an O vacancy with added S near the interface of amorphous Al2O3 on amorphous InGaZnO4, 2.4 Å into the amorphous InGaZnO4 from interface 1 by TASK (remark: one site in one model; one charge is only metastable; the glass itself may hold the carrier; the same calculation in HSE06 missed its lab check) → Fermi level above the amorphous InGaZnO₄ VBM at which charge states +1 and 0 have equal formation energy -0.16 eV
O vacancy with added H and F near the a-SiO₂/a-InGaZnO₄ interface (model 2), distance from interface 1 into the amorphous SiO₂: 1.7 Å by TASK (remark: one site in one model; the defect moves or rebonds away from this site; the same calculation in HSE06 missed its lab check) → Fermi level above the amorphous InGaZnO₄ VBM at which charge states +2 and 0 have equal formation energy 0.74 eV
O interstitial near the amorphous HfO₂/amorphous InGaZnO₄ interface, layer: amorphous HfO₂, distance from interface 1: 3.9 Å, bonded atoms: 3 Hf + 1 O (charge +2), 3 Hf (charge -2) by DFT-HSE06 (remark: one site in one model; not converged with the cell's size; this method missed its lab check) → Fermi level above the amorphous InGaZnO₄ VBM at which charge states +2 and +1 have equal formation energy 1.08 eV, CTL (+2/+1) depth below the a-InGaZnO₄ CBM 1.54 eV, Fermi level above the amorphous HfO₂ VBM at which charge states +2 and +1 have equal formation energy 0.71 eV, CTL (+2/+1) depth below the a-HfO₂ CBM 4.84 eV